crystal, space group, theory, result
Co7O2(AsO6)(AsO4), Imma, r²SCAN+U, rms vibrational amplitude of cobalt along a single axis at T = 298 K 0.073 Å; rms vibrational amplitude of arsenic along a single axis at T = 298 K 0.060 Å; rms vibrational amplitude of oxygen along a single axis at T = 298 K 0.077 Å
copper gallium sulfide (CuGa5S8), P-42m, r²SCAN, rms vibrational amplitude of copper along a single axis at T = 298 K 0.124 Å; rms vibrational amplitude of gallium along a single axis at T = 298 K 0.093 Å; rms vibrational amplitude of sulfur along a single axis at T = 298 K 0.094 Å